Ca2HfO4 [Pbam], (100) surface, 8.5 Å film by PET-OMat-S (machine-learned potential) → surface energy 1.36 J/m2
SrCuF₄ [I4/mcm] by DFT-LDA → computed widest gap near the Fermi level 3.420 eV, computed gap between filled and empty levels 0.000 eV
Hf₆PtIn₂ [P-62m], neutral boron interstitial (Bᵢ), supercell of 27 atoms by r²SCAN+D3(BJ)-ATM+SOC → density of states within about 0.4 eV of the Fermi level 0.745 states/eV per atom
Ti₃Au₄ [I4/mmm] by r²SCAN → net moment 0.09 μB/atom